DFT results

[DFT-r2SCAN] tetragonal lanthanum gadolinium vanadium oxide (LaGdV2O8) in I-4m2: principal component of the electric field gradient at the lanthanum site = 3.77 ×10²¹ V/m², η of the EFG at La = 0.00, unsigned quadrupole coupling constant (QCC) of La = 18.8 MHz, highest La NQR frequency = 4.02 MHz, principal component of the electric field gradient at the gadolinium site = 1.33 ×10²¹ V/m², η of the EFG at Gd = 0.00
[DFT-r2SCAN] MgNbPd2 in P4/mmm: principal component of the electric field gradient at the magnesium site = 0.05 ×10²¹ V/m², η of the EFG at Mg = 0.00, unsigned quadrupole coupling constant (QCC) of Mg = 0.261 MHz, highest Mg NQR frequency = 0.078 MHz, principal component of the electric field gradient at the niobium site = -0.18 ×10²¹ V/m², η of the EFG at Nb = 0.00
[r2SCAN+U] trigonal bismuth cobalt ruthenium oxide (BiCoRuO6) in P312: principal component of the electric field gradient at the bismuth site = -8.55 ×10²¹ V/m², η of the EFG at Bi = 0.00, unsigned quadrupole coupling constant (QCC) of Bi = 87.2 MHz, highest Bi NQR frequency = 14.5 MHz, principal component of the electric field gradient at the cobalt site = 0.11 ×10²¹ V/m², η of the EFG at Co = 0.00
[DFT-r2SCAN] cubic Y-Mg-Co compound Y6Mg23Co in Fm-3m: principal component of the electric field gradient at the yttrium site = -0.71 ×10²¹ V/m², η of the EFG at Y = 0.00, principal component of the electric field gradient at the cobalt site = 0.00 ×10²¹ V/m²
[DFT-r2SCAN] orthorhombic F2O3TeZn2 in Pnma: principal component of the electric field gradient at the zinc site = -3.10 ×10²¹ V/m², η of the EFG at Zn = 0.79, unsigned quadrupole coupling constant (QCC) of Zn = 9.16 MHz, highest Zn NQR frequency = 2.51 MHz, principal component of the electric field gradient at the tellurium site = -48.1 ×10²¹ V/m², η of the EFG at Te = 0.01
[DFT-r2SCAN] CaCu5-type Fe5Th: principal component of the electric field gradient at the thorium site = -5.09 ×10²¹ V/m², η of the EFG at Th = 0.00, unsigned quadrupole coupling constant (QCC) of Th = 383 MHz, highest Th NQR frequency = 115 MHz
[DFT-r2SCAN] trigonal Ba3N2O12Si6 in P-3: principal component of the electric field gradient at the silicon site = -3.53 ×10²¹ V/m², η of the EFG at Si = 0.61, principal component of the electric field gradient at the nitrogen site = -3.28 ×10²¹ V/m², η of the EFG at N = 0.00, unsigned quadrupole coupling constant (QCC) of N = 1.62 MHz, highest N NQR frequency = 1.22 MHz
[DFT-r2SCAN] monoclinic CuO9P3 in Cc: principal component of the electric field gradient at the copper site = -1.10 ×10²¹ V/m², η of the EFG at Cu = 0.24, unsigned quadrupole coupling constant (QCC) of Cu = 5.86 MHz, highest Cu NQR frequency = 2.96 MHz